First-principles data

RhGeTe4 (C2/m) was studied in r2SCAN+D4, where its isolated-layer ionization energy IE (work function if metallic) equals 5.15 eV, its vacuum level difference across the freestanding monolayer equals 0.00 eV, its computed band gap increase from bulk to freestanding monolayer equals 0.00 eV, its 2D magnetization M_2D of a freestanding layer equals 0 μB per nm² and its exfoliation energy normalised by in-plane area equals 27.7 meV Å⁻².
ZrGeTe (P4/nmm) was studied in r2SCAN+rVV10, where its isolated-layer ionization energy IE (work function if metallic) equals 4.82 eV, its vacuum level difference across the freestanding monolayer equals 0.00 eV, its computed band gap increase from bulk to freestanding monolayer equals 0.00 eV, its 2D magnetization M_2D of a freestanding layer equals 0 μB per nm² and its exfoliation energy normalised by in-plane area equals 29.3 meV Å⁻².